{"compound": "4H-carborundum", "system": "Pd(i) center", "method": "DD-RSH-CAM", "distance from the Pd atom to its nearest neighbour, C (charge +2) [Å]": 1.84, "distance from the Pd atom to its nearest neighbour, C (charge +1) [Å]": 1.94, "distance from the Pd atom to its nearest neighbour, C (charge 0) [Å]": 1.98}